Calculations on SnGeSSe in P2_1/m (-1% biaxial strain parallel to (001)) with optB88-vdW yield a calculated E_gap of 0.7 eV.